DFT results

At the transition-state theory with Eckart tunneling on PBE0-D3(BJ)//ωB97X-D3(BJ) level, the gas-phase oxidative addition WCp2 + NH3 → WH(NH2)Cp2 (remark: the same calculation in ωB97M-V missed its lab check on rates; needs a change of spin, so may be far slower; may be far slower at low pressure; strong spin-orbit coupling is left out) shows a common logarithm of the limiting high-pressure second-order rate constant in cm³/(molecule·s) at 100 °C via the singlet pathway of -18.3, a common logarithm of the limiting high-pressure second-order rate constant in cm³/(molecule·s) at 200 °C via the singlet pathway of -17.4, a common logarithm of the limiting high-pressure second-order rate constant in cm³/(molecule·s) at 300 °C via the singlet pathway of -16.8 and a common logarithm of the limiting high-pressure second-order rate constant in cm³/(molecule·s) at 400 °C via the singlet pathway of -16.3.